crystal & symmetry & case & method & frequency of the lowest Γ-point optical mode (negative values denote imaginary frequencies) [cm-1] \\
\hline
Mg2AuIn & Pmm2 & - & PET-OMat-S (machine-learned potential) & 42.80 \\
tetragonal NbP & I4$_1$md & -0.5% biaxial strain in the (001) plane & PBEsol & 185.8 \\
beta-MoSi$_2$ & - & - & PBE & 191.6 \\
trigonal Al$_3$As$_2$P & P3m1 & - & PBE+D3 & 68.11 \\